The (1 5 0) facet of Ca<sub>3</sub>Bi<sub>2</sub>O (space group Cmcm) was studied in r2SCAN+rVV10, where its E<sub>vac</sub> − E<sub>F</sub> equals 3.80 eV.

The (121) surface of MgFeIr (space group Imma) was studied in r2SCAN meta-GGA, where its E<sub>vac</sub> − E<sub>F</sub> equals 4.19 eV.

The (2 1 1) facet of BaCu<sub>4</sub>S<sub>4</sub> (space group I4/m) was studied in r2SCAN meta-GGA, where its E<sub>vac</sub> − E<sub>F</sub> equals 4.62 eV.

Within DFT (PBEsol), the (1 1 2) facet of V<sub>5</sub>GeSi<sub>2</sub> (space group I4/mcm) is found to have an E<sub>vac</sub> − E<sub>F</sub> of 3.97 eV.

The (10-12) surface of Mg3FeAl9Si5 (space group P-62m) (no spin) was studied in r2SCAN meta-GGA, where its E<sub>vac</sub> − E<sub>F</sub> equals 3.69 eV.

The (110) surface of Sc6Ga2N (space group Fm-3m) was studied in r2SCAN meta-GGA, where its E<sub>vac</sub> − E<sub>F</sub> equals 2.70 eV.

The (211) surface of ScAu2Al (space group Fm-3m) was studied in r2SCAN+rVV10, where its E<sub>vac</sub> − E<sub>F</sub> equals 4.05 eV.

The (1 7 0) facet of S-phase MgCuAl<sub>2</sub> was studied in r2SCAN meta-GGA, where its E<sub>vac</sub> − E<sub>F</sub> equals 3.82 eV.

Within r2SCAN meta-GGA, the (01-12) surface of Ru4Ir3 (space group R-3m) is found to have an E<sub>vac</sub> − E<sub>F</sub> of 5.09 eV.

The (10-14) facet of SrGaSn (space group P6<sub>3</sub>/mmc) was studied in r2SCAN+rVV10, where its E<sub>vac</sub> − E<sub>F</sub> equals 3.75 eV.

Within r2SCAN meta-GGA, the (0 1 0) facet of V<sub>2</sub>Cu (space group Immm) is found to have an E<sub>vac</sub> − E<sub>F</sub> of 4.06 eV.

Within r2SCAN meta-GGA, the (0 1 4) facet of ThTaC<sub>2</sub> (space group Pnma) is found to have an E<sub>vac</sub> − E<sub>F</sub> of 3.04 eV.

The (10-11) surface of Hf5Si3 (space group P63/mcm) was studied in r2SCAN meta-GGA, where its E<sub>vac</sub> − E<sub>F</sub> equals 3.63 eV.

The (20-21) surface of V3C (space group P6322) was studied in r2SCAN meta-GGA, where its E<sub>vac</sub> − E<sub>F</sub> equals 3.74 eV.

The (0001) facet of Ti<sub>4</sub>SiN<sub>2</sub> (space group P6<sub>3</sub>/mmc) was studied in r2SCAN meta-GGA, where its E<sub>vac</sub> − E<sub>F</sub> equals 4.58 eV.

The (11-22) facet of Nd<sub>5</sub>Ge<sub>3</sub>N (space group P6<sub>3</sub>/mcm) was studied in r2SCAN meta-GGA, where its E<sub>vac</sub> − E<sub>F</sub> equals 3.06 eV.